Simulation summary

When BaN4 (space group Pnma) (wavelength: 532, thickness: 10) is calculated with DFT (r2SCAN), the reflectance at 532 nm is 49 %, the LSPR quality factor −ε′/ε″ (λ = 532 nm) is 1.07, the CIELAB L* is 78, the a* is -1, the CIELAB b* is 29 and the chroma √(a*² + b*²) is 29.